Compound; System; Functional; Remark; Solution energy (against bulk Rh) [eV]
excess Rh atom in non-crystalline TiB₂; relaxation started from the biggest holes in the network, averaged over sites; DFT-r2SCAN; "not checked against measurements; a learned potential made the glass; the glass settled further at some sites"; -1.09